{"compound": "Sc₄P₃Se", "space_group": "I4/mmm", "method": "SevenNet-0 (machine-learned potential)", "volume [Å3/atom]": 19.3}